DFT results

NaNiO2(0001) (P3_121) by r2SCAN => ionization energy 5.0 eV